DFT results

[r2SCAN+rVV10] Rb2Hg3Se4 in Cm: electron effective mass m* = 0.17 m_e
[r2SCAN+rVV10] Cd2P2Se6 in R-3: electron effective mass m* = 0.22 m_e
[r2SCAN+U] In5Cr3O12 in I213: electron effective mass m* = 0.33 m_e
[r2SCAN+rVV10] Tl3(SeO3)F in R3m: electron effective mass m* = 0.35 m_e
[r2SCAN] Mg2Sn(CN2)N2 in I-4m2: electron effective mass m* = 0.47 m_e
[r2SCAN+rVV10] CdInAlTe4 in I-4: electron effective mass m* = 0.20 m_e
[r2SCAN] Li2Mg2O3 in P-3m1: electron effective mass m* = 0.48 m_e
[r2SCAN] Cu2ZrSeS2 in Pmma: electron effective mass m* = 0.46 m_e
[r2SCAN] BiMg2InO6 in R3: electron effective mass m* = 0.37 m_e
[r2SCAN+rVV10] GaAlSe3 in Cc: electron effective mass m* = 0.32 m_e
[r2SCAN] RbLi2AsS4 in I-42m: electron effective mass m* = 0.68 m_e
[r2SCAN+rVV10] TiGeTe6 in C2/m: electron effective mass m* = 0.29 m_e